| compound | symmetry | system | method | remark | surface energy [J/m2] |
|---|---|---|---|---|---|
| ZnGe2(NH3)2(CH3)2S4 | I2_12_12_1 | (001) surface plane | r2SCAN | - | 0.20 |
| Zr3Co3GaSi2 | P-62m | (11-20) surface plane | r2SCAN | - | 2.36 |
| Li3Be2(PO4)F4 | I-4 | (112) surface plane | r2SCAN | - | 0.64 |
| YBO3 (yttrium borate) | Pnma | (010) surface plane | r2SCAN | may be polar | 2.00 |
| C12H8N4S2 | P2_1/c | (201) surface plane | r²SCAN+rVV10 | - | 0.13 |
| LaFe4Al8 | P1 | (01-1) surface plane | r2SCAN | - | 1.49 |
| ScTiO3 | R-3 | (0001) surface | r2SCAN | - | 1.21 |
| BaCu2S2 | I41/amd | (001) surface | r2SCAN | - | 0.37 |
| NaAsN2 | I-42d | (110) surface plane | r2SCAN | - | 1.39 |
| InVF6 | R-3 | (2-1-16) surface plane | r2SCAN | - | 0.82 |
| YCuS2 | P3m1 | (0001) surface plane | r2SCAN | may be polar | 0.50 |
| Nb2MnFe3 | P63/mmc | (11-20) surface | r2SCAN | - | 2.62 |